Calculated properties

rev-vdW-DF2 predicts that loss of one H atom from adsorbed CH₂CNH to the surface, forming CH₂CN* and H*, on Si-terminated CoSi₂(111) (remark: this method missed its lab check) has an activation barrier from the adsorbed reactant of 1.43 eV and an energy of the transition state relative to the gas-phase reactant of -0.79 eV.

optB88-vdW//rev-vdW-DF2 predicts that H loss from adsorbed Mo(NH₂)(OH) to give MoO(NH₂)* and H* on β-Mo₂N(001) with Mo/N termination (remark: the same calculation in rev-vdW-DF2 missed its lab check; the program warned about an electronic state) has an activation barrier from the adsorbed reactant of 0.88 eV.

RPBE//rev-vdW-DF2 predicts that the dissociation of adsorbed AlFI₃ into adsorbed AlI₃ and F on the Al/Rh-terminated RhAl(110) surface (remark: an adsorbate has partly split; only an estimate, as no saddle converged; further bonds break past the saddle) has an activation barrier from the adsorbed reactant of 1.31 eV.

rev-vdW-DF2 predicts that the reaction cyclo[CH2CH2CH2CH2CH2CH2CH2CH]* → cyclo[CH2CH2CH2CH2CH2CH2CHCH]* + H* on Rh(111) (remark: this method missed its lab check) has an activation barrier from the adsorbed reactant of 0.32 eV.

optB88-vdW//rev-vdW-DF2 predicts that the reaction Al(CH3CH(CH2)CH3)(EtCp)* → Al(CH3CH(CH2)CH3)* + (EtCp)* on Al/Co-terminated CoAl(110) (remark: the same calculation in rev-vdW-DF2 missed its lab check; the program warned about an electronic state) has an activation barrier from the adsorbed reactant of 0.44 eV.

optB88-vdW//rev-vdW-DF2 gives the H-elimination step cyclo[CH₂CH₂CH₂CH₂CHCH]* → cyclo[CH₂CH₂CH₂CHCHCH]* + H* on an Ru(101̄1) slab (remark: the same calculation in rev-vdW-DF2 missed its lab check) an activation barrier from the adsorbed reactant of 0.22 eV and an energy of the transition state relative to the gas-phase reactant of -1.40 eV.

optB88-vdW//rev-vdW-DF2 gives the H-transfer step from adsorbed CHNCH to the Ir(111) surface, CHNCH* → CHNC* + H* (remark: the same calculation in rev-vdW-DF2 missed its lab check) an activation barrier from the adsorbed reactant of 0.73 eV.

optB88-vdW//rev-vdW-DF2 predicts that the reaction CH3N(CH2)CH2O* → CH3N(CH2)CHO* + H* on Cu(111) (remark: the same calculation in rev-vdW-DF2 missed its lab check) has an activation barrier from the adsorbed reactant of 0.63 eV.

optB88-vdW//rev-vdW-DF2 predicts that the formation of cyclo[CCHCHCHCHCH]* and H* from C₆H₆* on the (110) surface of Mo (remark: the same calculation in rev-vdW-DF2 missed its lab check) has an activation barrier from the adsorbed reactant of 0.89 eV and an energy of the transition state relative to the gas-phase reactant of -1.44 eV.

r2SCAN+rVV10//rev-vdW-DF2 predicts that SiCl₃I* dissociation into SiCl₂I* and Cl* on the Si-terminated C49-TiSi₂(021) surface (a < c < b) (remark: the same calculation in rev-vdW-DF2 missed its lab check) has an activation barrier from the adsorbed reactant of 0.68 eV and an energy of the transition state relative to the gas-phase reactant of 0.24 eV.

rev-vdW-DF2 predicts that loss of one H atom from adsorbed AlH₂F to the surface, forming AlHF* and H*, on Al-terminated RuAl(100) (remark: this method missed its lab check) has an activation barrier from the adsorbed reactant of 1.08 eV and an energy of the transition state relative to the gas-phase reactant of -1.29 eV.

RPBE//rev-vdW-DF2 predicts that F loss from Ta(NH₂)F₄* to give Ta(NH₂)F₃* and F* on the N-terminated (101̄1) facet of epsilon-TaN has an activation barrier from the adsorbed reactant of 0.20 eV.

optB88-vdW//rev-vdW-DF2 gives the reaction acac* → CH3C(O)CHC(CH2)O* + H* on Si-terminated PtSi(011) (axes b < a < c) (acac: acetylacetonate) (remark: the same calculation in rev-vdW-DF2 missed its lab check) an activation barrier from the adsorbed reactant of 0.42 eV.

r2SCAN+rVV10//rev-vdW-DF2 gives cleavage of chlorine from surface-bound SiCl₂N(CH₃)₂, with SiClN(CH₃)₂ and Cl both staying adsorbed, on tetragonal MoSi₂(112) terminated by silicon (remark: the same calculation in rev-vdW-DF2 missed its lab check) an activation barrier from the adsorbed reactant of 0.27 eV.

RPBE//rev-vdW-DF2 gives the reaction SiClN(C(CH3)(NCH3))(CH3)* → Me-amd* + SiCl* on Si-terminated IrSi(011) (axes b < a < c) (Me-amd: N,N'-dimethylacetamidinate) an activation barrier from the adsorbed reactant of 1.08 eV.

r2SCAN+rVV10//rev-vdW-DF2 predicts that *Al(C₂H₅)₂Cl → *Al(C₂H₅)₂ + *Cl on theta-CuAl₂(001) (Al-terminated) (remark: the same calculation in rev-vdW-DF2 missed its lab check) has an activation barrier from the adsorbed reactant of 0.35 eV and an energy of the transition state relative to the gas-phase reactant of -1.24 eV.